r2SCAN gives a substitutional barium impurity at the cesium site in Cs₂AuH₅ (space group I4mm, no. 107) (substituted fraction x = 1/8) (remark: doubtful: the moment doesn't fit the electron count, so bands are partly filled on this k-mesh) a total spin moment per cell of 0.549 Bohr magnetons and a largest local magnetic moment (spin contribution) of 0.033 Bohr magnetons.